Calculated properties

Formula & Symmetry & Case & Theory & Remark & Result \\
\hline
defect-spinel aluminium sulfide & - & P$_{\mathrm{S}}$ center, Wyck. 16h, x/a = 0, y/b = 0.02, z/c = 0.41 & r²SCAN with HSE06 band edges & further charges may be stable & zero phonon line (electron capture at charge 0) 1.91 eV; relaxation energy (electron capture at charge 0) 0.72 eV; mean phonon energy (electron capture at charge 0) 40 meV; lower bound on the Huang Rhys factor (electron capture at charge 0) 17.9; classical barrier to nonradiative capture (electron capture at charge 0) 0.49 eV; emission peak if radiative (electron capture at charge 0) 1.19 eV \\
AlPSe & P21/m & - & r²SCAN+rVV10 & - & exfoliation energy 12.7 meV/Å²; exfoliation energy 53 meV/atom; exfoliation energy from a better stacking 14.0 meV/Å²; layer ionisation energy 5.19 eV; layer electron affinity 4.09 eV \\
F$_2$O$_6$S$_2$Sn(001) & No. 14 & O termination above O, S, F, O, F and Sn, from the bulk band edges & HSE06 & - & electron affinity 3.88 eV \\
chromium disulfide (CrS$_2$) & No. 194 & - & r²SCAN+rVV10 & - & layer electron affinity 5.55 eV; layer thickness between outermost nuclei 2.91 Å; layer strain when freed -0.2 %; layer spacing in the crystal 6.08 Å; shortest contact between layers 3.64 Å \\
B$_4$NdOs$_4$(110) & No. 86 & Nd termination above B, Os and B and, on the other side, B termination above Os & r2SCAN & - & mean surface energy 2.33 J/m²; mean tensile surface stress averaged over directions -0.4 N/m \\
Ca$_8$Sb$_6$Sr(10$\bar{1}$0) & No. 148 & Ca8Sb6Sr termination above Ca8Sb6Sr & r²SCAN+rVV10 & - & outer atoms move out from slab middle (Sb) 0.08 Å; outer atoms move out from slab middle (Sr) -0.23 Å \\
BeCdTe$_2$ & No. 122 & - & r²SCAN+rVV10 with HSE06 band edges & - & p type limit above valence band -0.61 eV; n type limit below conduction band 0.87 eV \\
orthorhombic SnTi$_3$(010) & - & Sn termination above Ti & r2SCAN & - & outer atoms move out from slab middle (Sn) 0.07 Å \\
BaBiLaO$_6$Sr(001) & No. 2 & O termination above O and LaBi, from the bulk band edges & HSE06 & - & electron affinity 2.28 eV \\
AsNiO$_2$ & No. 13 & - & r2SCAN & - & net moment 0.00 μB per atom \\
alpha-quartz SiO2 & P3221 & C on O's site next to interstitial Cu & r2SCAN & C_O–Cu_i(+3) may not be converged; the host may rearrange around C_O–Cu_i(+3) & transition level above valence band (+3/+2) -0.72 eV \\
N$_4$Ti$_3$V(201) & No. 65 & N4Ti3V termination above N4Ti3V & r2SCAN & - & tensile surface stress averaged over directions 4.4 N/m \\
Hf$_7$O$_{16}$Zr & No. 1 & Al$_{\mathrm{Zr}}$ center & r²SCAN with HSE06 band edges & further charges may be stable & zero phonon line (electron capture at charge 0) 4.90 eV; relaxation energy (electron capture at charge 0) 1.38 eV; mean phonon energy (electron capture at charge 0) 54 meV; lower bound on the Huang Rhys factor (electron capture at charge 0) 25.7; classical barrier to nonradiative capture (electron capture at charge 0) 2.26 eV; emission peak if radiative (electron capture at charge 0) 3.53 eV \\
MgO$_8$Ru$_2$ & No. 1 & - & r²SCAN+rVV10 & - & energy of formation -1.05 eV per atom \\
Al$_8$As$_7$Sb(100) & No. 216 & half a layer of Al termination above SbAs$_3$, from the bulk band edges & HSE06 & - & electron affinity 3.83 eV \\
selenium disulfide (SeS$_2$) & No. 1 & (100) face, S termination above 2 Se, from the bulk band edges & r²SCAN+rVV10 & - & electron affinity 4.04 eV \\